## otherwise bare GaAs(110), reaction Cl* → Cl(g) (desorption of a radical) at a surface Ga atom, nothing adsorbed on one neighboring As, simulation cell of 1.35 nm²
r²SCAN+rVV10 results
remark: not checked against measurements
desorption energy: 2.68 eV

## otherwise bare GaSb(110), reaction Al(CH3)2* → AlCH3* + CH3(g) (desorption of a radical) at a surface Sb atom, in-plane supercell area 1.58 nm²
rev-vdW-DF2//r²SCAN+rVV10 results
remark: not checked against measurements; includes a rearrangement of the surface
desorption energy: 2.68 eV